DFT results

When the aqueous conversion of [NiCl2(OH)(H2O)3]⁻ (octahedral, triplet) to [NiCl2(OH)(H2O)2]⁻ (square pyramidal, triplet) (equation balanced using liquid H2O) is calculated with PBE0-D3(BJ)/SMD//B3LYP-D4 with no outer waters (remark: not checked against measurements), the standard Gibbs free energy change at 25 °C is 0.1 kJ/mol.
When the aqueous conversion of [Mn(C3H4N2)(H2O)5]²⁺ (octahedral, sextet, ligand bound by 1 ring N, protonated at ring N) to [Mn(C3H4N2)(H2O)6]²⁺ (pentagonal bipyramidal, sextet, ligand bound by 1 ring N, protonated at ring N) (balanced by liquid water; ligand, in any protonation state: imidazole) is calculated with LC-ωPBE-D3(BJ)/SMD//B3LYP-D4 with no outer waters (remark: not checked against measurements), the standard Gibbs free energy change at 25 °C is 20.4 kJ/mol.
When the aqueous conversion of [PbCl(H2O)3]⁺ (distorted seesaw, singlet) to [PbCl(H2O)4]⁺ (square pyramidal, singlet) (balanced by liquid water) is calculated with ωB97M-V/SMD//B3LYP-D4 with no outer waters (remark: not checked against measurements), the standard Gibbs free energy change at 25 °C is 6.5 kJ/mol.
When the aqueous conversion of [Ba(H2PO4)(H2O)8]⁺ (tricapped trigonal prismatic, singlet, ligand bound by 1 phosphoryl O, protonated at phosphoryl O ×2) to [Ba(H2PO4)(H2O)8]⁺ (tricapped trigonal prismatic, singlet, ligand bound by 1 phosphoryl OH, protonated at coordinated phosphoryl O and phosphoryl O) (ligand, in any protonation state: phosphate) is calculated with ωB97M-V/SMD//B3LYP-D4 with no outer waters (remark: not checked against measurements), the standard Gibbs free energy change at 25 °C is -1.7 kJ/mol.
When the aqueous conversion of [Zn(CN)(H2O)5]⁺ (octahedral, singlet, ligand bound by 1 C) to [Zn(CN)(H2O)4]⁺ (trigonal bipyramidal, singlet, ligand bound by 1 C) (balanced by liquid water; ligand, in any protonation state: cyanide) is calculated with LC-ωPBE-D3(BJ)/SMD//B3LYP-D4 with no outer waters (remark: not checked against measurements), the standard Gibbs free energy change at 25 °C is -9.1 kJ/mol.
We ran ωB97M-V/SMD//B3LYP-D4 with 12 explicit outer waters and a learned potential's vibrations on the aqueous conversion of [CoCl2(OH)(H2O)3] (octahedral, singlet) to [CoCl2(OH)(H2O)2] (trigonal bipyramidal, quintet) (equation balanced using liquid H2O) (remark: not checked against measurements; unsure by about 10 kJ/mol; a species often fell apart among outer waters) and found that its standard Gibbs free energy change at 25 °C is 8.0 kJ/mol.
When the aqueous conversion of [Ru(C4H5O6)(H2O)4]²⁺ (octahedral, doublet, ligand bound by 1 alcohol O and 1 carboxyl O, protonated at alcohol O and carboxyl O ×2) to [Ru(C4H5O6)(H2O)4]²⁺ (octahedral, doublet, ligand bound by 1 alcohol OH and 1 carboxyl O, protonated at alcohol O, carboxyl O and coordinated alcohol O) (ligand, in any protonation state: L-tartrate) is calculated with r2SCAN-D4/SMD//B3LYP-D4 with no outer waters (remark: not checked against measurements), the standard Gibbs free energy change at 25 °C is 11.9 kJ/mol.
When the aqueous conversion of [InF3(H2O)4] (pentagonal bipyramidal, singlet) to [InF3(H2O)3] (octahedral, singlet) (balanced by liquid water) is calculated with LC-ωPBE-D3(BJ)/SMD//B3LYP-D4 with no outer waters (remark: not checked against measurements), the standard Gibbs free energy change at 25 °C is -27.9 kJ/mol.
We ran PBE0-D3(BJ)/SMD//B3LYP-D4 with no outer waters on the aqueous conversion of [WO(C2O4)(OH)2(H2O)] (distorted octahedral, singlet, ligand bound by 2 carboxyl O) to [WO(C2O4)(OH)2] (square pyramidal, singlet, ligand bound by 2 carboxyl O) (balanced by liquid water; ligand, in any protonation state: oxalate) (remark: not checked against measurements) and found that its standard Gibbs free energy change at 25 °C is 18.7 kJ/mol.
When the aqueous conversion of [Ti(C6H11NO4)(OH)2] (distorted octahedral, singlet, ligand bound by 1 alcohol O, 1 alcohol OH, 1 amine N and 1 carboxyl O, protonated at coordinated alcohol O) to [Ti(C6H10NO4)(OH)] (trigonal bipyramidal, singlet, ligand bound by 2 alcohol O, 1 amine N and 1 carboxyl O) (balanced by liquid water; ligand, in any protonation state: bicinate) is calculated with r2SCAN-D4/SMD//B3LYP-D4 with no outer waters (remark: not checked against measurements), the standard Gibbs free energy change at 25 °C is 4.5 kJ/mol.
We ran ωB97M-V/SMD//B3LYP-D4 with no outer waters on the aqueous conversion of [Ti(C2H3O3)(OH)3(H2O)] (distorted octahedral, singlet, ligand bound by 1 alcohol OH and 1 carboxyl O, protonated at coordinated alcohol O) to [Ti(C2H2O3)(OH)2(H2O)2] (octahedral, singlet, ligand bound by 1 alcohol O and 1 carboxyl O) (balanced by liquid water; ligand, in any protonation state: glycolate) (remark: not checked against measurements) and found that its standard Gibbs free energy change at 25 °C is -5.3 kJ/mol.
When the aqueous conversion of [Hf(C3H6NO2)(OH)3(H2O)] (distorted octahedral, singlet, ligand bound by 1 amine N and 1 carboxyl O) to [Hf(C3H6NO2)(OH)3(H2O)2] (capped trigonal prismatic, singlet, ligand bound by 1 amine N and 1 carboxyl O) (balanced by liquid water; ligand, in any protonation state: L-alaninate) is calculated with LC-ωPBE-D3(BJ)/SMD//B3LYP-D4 with no outer waters (remark: not checked against measurements), the standard Gibbs free energy change at 25 °C is 34.1 kJ/mol.